DFT results

amorphous SiO2 with 4.1 Si-CH3 per nm², C atom (in a molecule with no bond to the surface; bonded to H and 2 C; one of 4 alike) of intact adsorbed benzotriazole, coverage 0.69 per nm²; HSE06 ΔSCF on r2SCAN+rVV10 geometries (remark: its lab check passed, but had no case like this; one small patch, and a learned potential made the glass); C 1s BE (vs. E$_{vac}$ of the adsorbate-free surface, one-point calibration to experiment): 289.34 eV